Crystal	Space group	System	Functional	VBM depth below vacuum [eV]
monoclinic RhNbO4	P2/c, No. 13	(010)-oriented surface, 5.7 Å film	GGA-PBEsol	6.53
rhombohedral YInSe3	R3c, No. 161	(11-20)-oriented surface, 3.5 Å film	GGA-PBEsol	4.63
orthorhombic IrSbS	Pca2_1, No. 29	(100)-oriented surface, 9.0 Å film	GGA-PBEsol	4.85
TiSn4S5Se5	-	2D slab	MS-B86bl	5.96
Li4BaAs2	R-3m	(11-20) surface, 11.1 Å film	HISS	4.09
tetragonal Ba2CuGe2O7	P-42_1m, No. 113	(100)-oriented surface, 12.7 Å film	r2SCAN+rVV10	4.14
hexagonal Na3Ba3As2Bi	P-62m, No. 189	(10-10)-oriented surface, 7.1 Å film	HSE	2.36
tetragonal BeCu2Br4	I-42m, No. 121	(100)-oriented surface, 11.2 Å film	DFT-LDA	5.95
Sr2Zn3O5	-	(010) film, about 8 Å thick (on the ordered crystal's own axes), with Hg for the outermost Zn	sX-LDA	5.40
orthorhombic FrAuSe	Cmcm, No. 63	(100)-oriented surface, 7.3 Å film	HSE	4.64
CaAl2Si2-type BaMg2As2	P-3m1	(11-20) surface, 13.4 Å film	HSE	4.40
trigonal BeCdSSe	P3m1, No. 156	(11-20)-oriented surface, 9.5 Å film	HISS	6.22
Ca2SnTe3	P-3m1	(11-20) surface, 4.5 Å film	DFT-LDA	5.15
In2AsSb	I-42d	(110) surface, 11.2 Å film	MS-B86bl	4.63
OsTe2	-	(010) slab, about 13 Å thick	MVS	5.16
CaMgO2	-	(010) slab, about 9 Å thick, with Zn for the outermost Mg	HSE	5.00